| Formula | Symmetry | Case | Theory | Result |
|---|---|---|---|---|
| LiSbF6 | Fm-3m | - | PBEsol | lowest zone-center optical phonon frequency (negative if imaginary) -49.81 cm⁻¹; ε∞ (isotropic average) 1.921; directionally averaged long-wavelength refractive index 1.386; birefringence n∥ − n⊥ relative to the optic axis 0.000 |
| ZnHgSeTe | Pmm2 | - | PBEsol | lowest zone-center optical phonon frequency (negative if imaginary) 27.23 cm⁻¹ |
| CuCdF5 | C2/m | - | SevenNet-0 (machine-learned potential) | lowest zone-center optical phonon frequency (negative if imaginary) 78.14 cm⁻¹ |
| In2PSb | Pmc21 | - | PET-MAD-S 1.6 (machine-learned potential) | lowest zone-center optical phonon frequency (negative if imaginary) 34.88 cm⁻¹ |
| ZrTe2 | P-3m1 | - | PBEsol | lowest zone-center optical phonon frequency (negative if imaginary) 99.90 cm⁻¹ |
| InGa2Sb3N6 | Amm2 | - | PET-OMat-S (machine-learned potential) | lowest zone-center optical phonon frequency (negative if imaginary) -166.1 cm⁻¹ |
| Ca2RuAuO6 | R3 | - | MACE-MPA-0 (machine-learned potential) | lowest zone-center optical phonon frequency (negative if imaginary) 75.68 cm⁻¹ |
| Sc2SiS | R-3m | - | SevenNet-l3i5 (machine-learned potential) | lowest zone-center optical phonon frequency (negative if imaginary) 164.3 cm⁻¹ |
| Cu2SnSeS2 | Cc | - | PET-OMAD-S (machine-learned potential) | lowest zone-center optical phonon frequency (negative if imaginary) 45.94 cm⁻¹ |
| HfZrAg4 | Immm | - | MACE-MPA-0 (machine-learned potential) | lowest zone-center optical phonon frequency (negative if imaginary) 29.96 cm⁻¹ |
| ScIr2Co | P4/mmm | - | SevenNet-l3i5 (machine-learned potential) | lowest zone-center optical phonon frequency (negative if imaginary) 110.2 cm⁻¹ |
| GeBi2S4 | I-4m2 | - | SevenNet-l3i5 (machine-learned potential) | lowest zone-center optical phonon frequency (negative if imaginary) -159.2 cm⁻¹ |
| MgSc3O | Pm-3m | - | SevenNet-0 (machine-learned potential) | lowest zone-center optical phonon frequency (negative if imaginary) 179.6 cm⁻¹ |
| V3WGe8 | Immm | - | PET-OMat-S (machine-learned potential) | lowest zone-center optical phonon frequency (negative if imaginary) 115.3 cm⁻¹ |
| Pb2NbSnO6 | P4/mmm | - | SevenNet-l3i5 (machine-learned potential) | lowest zone-center optical phonon frequency (negative if imaginary) -67.02 cm⁻¹ |
| urea phase IV (CH4N2O) | - | at a pressure of 0.5 GPa | HSE06+D3(BJ) | lowest zone-center optical phonon frequency (negative if imaginary) 106.8 cm⁻¹ |